(100)-oriented SrRhGa₃ surface (space group I4mm), 6.5 Å thick film
functional: PBEsol
surface energy γ: 1.03 J/m²

(110)-oriented ZrCd surface (space group P4/nmm), 4.3 Å thick film
functional: HISS
remark: doubtful: it includes the strain energy of another functional's geometry
surface energy γ: 1.40 J/m²

(100)-oriented Sr₂CuO₂ClI surface (space group I4mm), 7.9 Å thick film
functional: r2SCAN
surface energy γ: 0.74 J/m²

(010)-oriented HfH₂Se₂ surface (space group C2/m), 11.4 Å thick film
functional: mBEEF
remark: doubtful: it includes the strain energy of another functional's geometry
surface energy γ: 0.38 J/m²

SrFeN2 (space group P21/c), (110) surface, 8.8 Å film
functional: HSE06
remark: doubtful: it includes the strain energy of another functional's geometry
surface energy γ: 0.78 J/m²

(112̄0)-oriented vanadium sesquisulfide surface (space group R3̄c), 5.6 Å thick film
functional: HSE06
remark: doubtful: it includes the strain energy of another functional's geometry
surface energy γ: 0.66 J/m²

YCu3P2 (space group C2/m), (001) surface, 6.3 Å film
functional: r2SCAN
remark: doubtful: it includes the strain energy of another functional's geometry
surface energy γ: 0.94 J/m²

(112̄0)-oriented Zr₃NbN₄ surface (space group R3̄m), 6.4 Å thick film
functional: r2SCAN
surface energy γ: 2.69 J/m²

(100)-oriented PbSn₄S₅ surface (space group I4), 9.1 Å thick film
functional: HISS
remark: doubtful: it includes the strain energy of another functional's geometry
surface energy γ: 0.03 J/m²

(010)-oriented AuGaTe₃ surface (space group P1̄), 19.2 Å thick film
functional: mBEEF
remark: doubtful: it includes the strain energy of another functional's geometry
surface energy γ: 0.13 J/m²

(010)-oriented Ag₃InSn₂ surface (space group Cmcm), 4.3 Å thick film
functional: PET-MAD-S 1.6 (machine-learned potential)
surface energy γ: 0.65 J/m²

(101)-oriented V₄MoIr₅ surface (space group P4/mmm), 10.8 Å thick film
functional: SCAN+rVV10
remark: doubtful: it includes the strain energy of another functional's geometry
surface energy γ: 3.44 J/m²

(101̄0)-oriented Pd₂Bi surface (space group P6̄2m), 6.7 Å thick film
functional: PBEsol
surface energy γ: 1.01 J/m²

(101̄0)-oriented Ba₂Pt₄InSn surface (space group P3̄m1), 4.0 Å thick film
functional: HSE12
remark: doubtful: it includes the strain energy of another functional's geometry
surface energy γ: 1.09 J/m²

(100)-oriented Ir₂Zn₂B surface (space group P4/mbm), 5.7 Å thick film
functional: r2SCAN
surface energy γ: 2.33 J/m²

(100)-oriented Cu₅In surface (space group Cmmm), 7.6 Å thick film
functional: vdW-DF-C09
remark: doubtful: it includes the strain energy of another functional's geometry
surface energy γ: 1.81 J/m²

Pd6Ge2As (space group P-62m), (10-10) surface, 5.9 Å film
functional: r2SCAN+rVV10
surface energy γ: 1.71 J/m²

Cs2AgIrCl6 (space group Fm-3m), (110) surface, 7.1 Å film
functional: PET-OMat-S (machine-learned potential)
surface energy γ: 0.18 J/m²

(101̄0)-oriented CmCl₃ surface (space group P6₃/m), 12.7 Å thick film
functional: PBEsol
surface energy γ: 0.13 J/m²

Sc4FeTe (space group C2/c), (001) surface, 10.1 Å film
functional: PBEsol
surface energy γ: 1.39 J/m²

(112̄0)-oriented Zr₂N₂Te surface (space group P6₃/mmc), 5.5 Å thick film
functional: HSE06
remark: doubtful: it includes the strain energy of another functional's geometry
surface energy γ: 1.01 J/m²

(110)-oriented CaRu₂Ga₃ surface (space group Cmcm), 12.1 Å thick film
functional: PBEsol
surface energy γ: 1.49 J/m²

(101̄0)-oriented Y₃IrAg₂ surface (space group P3̄m1), 17.1 Å thick film
functional: vdW-DF3-opt2
remark: doubtful: it includes the strain energy of another functional's geometry
surface energy γ: 1.25 J/m²

IrNi2Sb6 (space group P-31m), (10-11) surface, 11.3 Å film
functional: HISS
remark: doubtful: it includes the strain energy of another functional's geometry
surface energy γ: 1.00 J/m²